First-principles data

compound	space group	system	theory	remark	substitutional energy [eV]
GeSiO4	Cmmm	substitutional gallium on the silicon site (Ga_Si), 1 in 4	PBE	-	4.0
Sn2Ge5Si	P3m1	Sb substituting for Sn (next to 3 Ge and 1 Si), 1 in 8	r²SCAN	doubtful: it includes the strain energy of another functional's geometry	0.5
Rb2ClI	P4/mmm	substitutional tellurium on the chlorine site (Te_Cl), 1 in 8	PBEsol	-	3.2
LaAgZnAs2 (lanthanum silver zinc arsenide)	P3m1	substitutional lead on the silver site (Pb_Ag), 1 in 6	PBEsol	-	1.7
TaNbC	P3m1	W substituting for Nb, 1 in 9	r²SCAN	-	0.8
Ga2AlP2As	P3m1	substitutional carbon on the arsenic site (C_As), 1 in 4	MACE-MPA-0+D3(BJ) (machine-learned potential)	-	1.9
Ga3PAs2	P3m1	substitutional carbon on the phosphorus site (C_P), 1 in 4	PBEsol	-	2.8
W2S3Se	P3m1	I substituting for S (site 3 of 3), 1 in 12	LDA	doubtful: it includes the strain energy of another functional's geometry	2.3
HfTa2C3 (hafnium tantalum carbide)	I4/mmm	substitutional manganese on the hafnium site (Mn_Hf), 1 in 5	r²SCAN	-	3.9
HfZr2TiN4 (hafnium zirconium titanium nitride)	P2/m	substitutional molybdenum on the zirconium site (Mo_Zr) (site 2 of 2), 1 in 8	PBE	doubtful: it includes the strain energy of another functional's geometry	2.9
Lu-Al compound LuAl3	P6_3/mmc	substitutional zinc on the aluminum site (Zn_Al), 1 in 18	PBEsol	-	0.1
Co3NiSi8	Cmmm	Au substituting for Co (site 2 of 2), 1 in 6	PBEsol	-	2.4